First-principles data

NaTbO2 (Imma, no. 74) / HSE06 / magnetic moment 1.50 Bohr magnetons per atom
MnFe3PtNi (Pmm2), at 5 GPa / HSE06 / magnetic moment 2.31 Bohr magnetons per atom
Fe6Ga2Al (C2/m, no. 12) / HSE06 / magnetic moment 1.78 Bohr magnetons per atom
manganese tellurite (P2_1/c, no. 14) / PBEsol (remark: not the ground state) / magnetic moment 1.00 Bohr magnetons per atom